compound, case, functional, remark, "energy of the transition state less that on the clean surface, both relative to the gas [eV]"
the reaction MoO2Br2* + H* → MoO2Br* + HBr* on Mo(110) precovered with 10.7 H per nm², 1.12 nm² cell, r2SCAN+rVV10//rev-vdW-DF2, "the same calculation in rev-vdW-DF2 missed its lab check on clean surfaces' barriers; only an estimate, as no saddle converged; the clean surface's value is doubtful", 2.06